First-principles data

orthorhombic F1 Tl1 (Pmmn), (010) surface plane, 13.3 Å film; PBEsol; IP 5.37 eV
trigonal Al3 Pt2 (P-3m1), neutral V_{Pt} center, 45-atom cell; PBEsol; electronic density of states near the Fermi level (within about 0.4 eV) 0.212 states/eV per atom
Sr2Cu2Zn (C2/m); PBEsol; elastic Debye temperature θD 214.0 K
rhombohedral I3 Sc1 (R-3), free-standing 2D crystal, 4 layers; r2SCAN+D3(BJ); electron affinity 4.10 eV
ScCd3InO6 (R3m), Zn substituting for Cd (site 2 of 3), 1 in 12; MACE-MPA-0 (machine-learned potential); substitution energy E_sub -0.85 eV
monoclinic Cd1 Cu2 S3 Se1 Sn1 (Cm), Al_{Sn} center, 1 in 4; PET-OMat-S+D3(BJ) (machine-learned potential); substitution energy E_sub -1.52 eV
orthorhombic Ca2 Cu1 Pd2 (Immm); r2SCAN; unit-cell edge length a 4.268 Å; lattice constant b 5.610 Å; lattice constant c 8.577 Å
orthorhombic Nb1 Rh5 (Cmmm); PET-OMAD-S (machine-learned potential); wavenumber of the lowest-lying optical phonon at the Brillouin zone centre (negative if imaginary) 148.6 cm^-1
monoclinic Al2 In4 N4 P1 Sb1 (Cm); r2SCAN; mean atomic volume 17.7 A^3/atom
trigonal Cd1 O6 Te1 Ti1 (P312), (11-20) surface plane, 5.2 Å film; PBEsol; theoretical band gap 1.86 eV
chalcopyrite CuInS2 (I-42d), Ta substituting for In, 1 in 8; AM05 (remark: doubtful: the moment doesn't fit the electron count, so bands are partly filled on this k-mesh); cell spin magnetic moment 1.778 μ_B; maximum spin magnetic moment on a single atom 0.948 μ_B
tetragonal In4 Sb3 Se1 (I-42m), W_{Sb} center (site 2 of 2), 1 in 12; r2SCAN+rVV10+SOC; electronic density of states near the Fermi level (within about 0.4 eV) 0.279 states/eV per atom